First-principles data

C7Si2Ti2W3 (R3m) was studied in BEEF-vdW (remark: doubtful: the average over energy may be far from the value at the Fermi level itself, and can even change the other way), where its DOS within ~0.4 eV of EF equals 0.409 states/eV per atom. Within OFR2, GePdTi (Pnma) (at p = 10 GPa) is found to have a DOS within ~0.4 eV of EF of 0.398 states/eV per atom. Si3Y (I4/mmm) was studied in TM, where its DOS within ~0.4 eV of EF equals 0.368 states/eV per atom. Nb2SSeTe2 (P3m1) (P3m1 order with 0% unlike pairs) was studied in r2SCAN+rVV10, where its DOS within ~0.4 eV of EF equals 0.727 states/eV per atom. Co9Ta2W (R3m) was studied in DFT-r2SCAN, where its DOS within ~0.4 eV of EF equals 0.825 states/eV per atom. Within DFT-r2SCAN, W2CoRh (P1) (P1 order with 50% unlike pairs) is found to have a DOS within ~0.4 eV of EF of 0.790 states/eV per atom. Ni13Pd3 (P-6m2) (at p = 5 GPa) was studied in DFT-PBEsol, where its DOS within ~0.4 eV of EF equals 1.550 states/eV per atom, its spin polarization ratio near the Fermi energy equals -62.23 % and its highest spin moment of any atom equals 0.708 Bohr magnetons. Within DFT (LDA), Mo3S2Te6Zr (P3m1) is found to have a DOS within ~0.4 eV of EF of 0.393 states/eV per atom.